Computed values

AlCa2F8 (space group C2/m, #12) / r2SCAN meta-GGA / other spins edge below the valence band top: 0.05 eV / other spins edge above the conduction band bottom: 7.99 eV